DFT results

r2SCAN gives the Be16Zn16Te31Se(111) surface [Imm2, no. 44] a specific surface energy of 0.35 J/m².

r2SCAN gives the (110) surface of AlTaO4 [I41md] a specific surface energy of 1.32 J/m².

r2SCAN predicts that the Mo7WSc16O48(100) surface [Fmmm, no. 69] has a specific surface energy of 0.91 J/m².

r2SCAN predicts that the Cu3Sr2O5(111) surface [Cmmm, no. 65] (remark: may be polar) has a specific surface energy of 1.02 J/m².

r2SCAN+rVV10 gives the Y2BaTe4(100) surface [Pnma, no. 62] a specific surface energy of 0.54 J/m².

r2SCAN+rVV10 predicts that the (01-14) surface of Sc3Cu2Ga [P-3m1] has a specific surface energy of 1.58 J/m².

r2SCAN+rVV10 gives the ZnNd2BaO5(112) surface [I4/mcm, no. 140] (remark: may be polar) a specific surface energy of 1.72 J/m².

r2SCAN+rVV10 gives the In3BiTe4(101) surface [I4/mmm, no. 139] a specific surface energy of 0.41 J/m².

r2SCAN gives the CuBiS(201) surface [Pnma, no. 62] a specific surface energy of 0.31 J/m².

r2SCAN predicts that the (111) surface of Nb5Mo5Si6 [Cm] has a specific surface energy of 2.36 J/m².

r2SCAN+rVV10 gives the (001) surface of K2ZnBr4 [P21/m] a specific surface energy of 0.21 J/m².

r2SCAN+rVV10 gives the BaLi2Sb2(103) surface [I4/mmm, no. 139] a specific surface energy of 0.61 J/m².

r2SCAN predicts that the Al2CdTi(101) surface [P4/mmm, no. 123] has a specific surface energy of 1.56 J/m².

r2SCAN predicts that the Sn7Be8GeAs16(114) surface [I-4, no. 82] has a specific surface energy of 0.87 J/m².

RPBE predicts that the Sn2Pd3Sb(110) surface [Cmcm, no. 63] has a specific surface energy of 0.68 J/m².

r2SCAN predicts that the Ti7AlN8(100) surface [Fm-3m, no. 225] has a specific surface energy of 1.50 J/m².